{"compound": "Janus SnSSe", "space_group": "P3m1", "system": "P3m1 ordering, 50% unlike pairs", "method": "PET-OMat-S+D3(BJ) (machine-learned potential)", "E_rel (reference: P3m1 ordering, 40% unlike pairs) [meV atom⁻¹]": 1.204}
{"compound": "Cd4S2SeTe", "space_group": "P3m1", "system": "P3m1 order with 10% unlike pairs", "method": "HSE", "remark": "doubtful: it includes the strain energy of another functional's geometry", "E_rel (reference: P3m1 ordering, 40% unlike pairs) [meV atom⁻¹]": -2.648}